DFT results

- Sc2PBi (R-3m): PET-OMAD-S (machine-learned potential) (remark: without LO-TO splitting) maximum zone-center phonon frequency (no LO-TO splitting) 332 cm-1
- PdPt2Sb2 (R-3m): MACE-MPA-0 (machine-learned potential) (remark: without LO-TO splitting) maximum zone-center phonon frequency (no LO-TO splitting) 166 cm-1
- Ti3ZnAl2 (P4/mmm): PET-OMat-S (machine-learned potential) (remark: without LO-TO splitting) maximum zone-center phonon frequency (no LO-TO splitting) 292 cm-1
- SrGa6 (P4/nbm): DFT-PBEsol (remark: without LO-TO splitting) maximum zone-center phonon frequency (no LO-TO splitting) 247 cm-1
- Ta3Mo2 (I4/mmm): PET-MAD-S 1.6 (machine-learned potential) (remark: without LO-TO splitting) maximum zone-center phonon frequency (no LO-TO splitting) 208 cm-1
- TiPd3Zn2 (P4/mmm): PET-OMat-S (machine-learned potential) (remark: without LO-TO splitting) maximum zone-center phonon frequency (no LO-TO splitting) 223 cm-1
- SbPS4 (C2221): DFT (LDA) (remark: without LO-TO splitting) maximum zone-center phonon frequency (no LO-TO splitting) 615 cm-1
- AcLaS4 (Cm): DFT-PBEsol (remark: without LO-TO splitting) maximum zone-center phonon frequency (no LO-TO splitting) 407 cm-1
- YTlSSe (P6_3mc): SevenNet-0 (machine-learned potential) (remark: without LO-TO splitting) maximum zone-center phonon frequency (no LO-TO splitting) 250 cm-1
- Ag2HgGeSe4 (I-42m): SevenNet-0 (machine-learned potential) (remark: without LO-TO splitting) maximum zone-center phonon frequency (no LO-TO splitting) 241 cm-1
- TaCuZn2 (P4/mmm): MACE-MPA-0 (machine-learned potential) (remark: without LO-TO splitting) maximum zone-center phonon frequency (no LO-TO splitting) 199 cm-1
- Zn5SSe3Te (R3m): MACE-MPA-0 (machine-learned potential) (remark: without LO-TO splitting) maximum zone-center phonon frequency (no LO-TO splitting) 291 cm-1
- MnNb2S6 (C2/m): rVV10 (remark: not the ground state; without LO-TO splitting) maximum zone-center phonon frequency (no LO-TO splitting) 388 cm-1
- Ti6RuFe (I4/mmm): PET-OMat-S (machine-learned potential) (remark: without LO-TO splitting) maximum zone-center phonon frequency (no LO-TO splitting) 303 cm-1
- CrMn3Te8 (R-3m): rVV10 (remark: without LO-TO splitting) maximum zone-center phonon frequency (no LO-TO splitting) 223 cm-1
- V4Rh4Co (I4/mmm): DFT-PBEsol (remark: without LO-TO splitting) maximum zone-center phonon frequency (no LO-TO splitting) 296 cm-1
- Sc2V3O8 (C2/m): DFT-PBEsol (remark: without LO-TO splitting) maximum zone-center phonon frequency (no LO-TO splitting) 697 cm-1
- Hf4CN3 (P-3m1): MACE-MPA-0 (machine-learned potential) (remark: without LO-TO splitting) maximum zone-center phonon frequency (no LO-TO splitting) 599 cm-1
- HfAuAl (P-62m): MACE-MPA-0 (machine-learned potential) (remark: without LO-TO splitting) maximum zone-center phonon frequency (no LO-TO splitting) 310 cm-1
- MnFeNi2 (R3m): MEAM (force field) (remark: without LO-TO splitting) maximum zone-center phonon frequency (no LO-TO splitting) 278 cm-1
- Mg3AgCu2 (P4/mmm): DFT-PBEsol (remark: without LO-TO splitting) maximum zone-center phonon frequency (no LO-TO splitting) 271 cm-1
- Mn2IrAl (F-43m): MACE-MPA-0 (machine-learned potential) (remark: without LO-TO splitting) maximum zone-center phonon frequency (no LO-TO splitting) 299 cm-1
- LiTl2TiCl6 (P-3m1): PET-OMat-S (machine-learned potential) (remark: without LO-TO splitting) maximum zone-center phonon frequency (no LO-TO splitting) 357 cm-1
- LaAu2ZnAl2 (P-3m1): SevenNet-l3i5 (machine-learned potential) (remark: without LO-TO splitting) maximum zone-center phonon frequency (no LO-TO splitting) 231 cm-1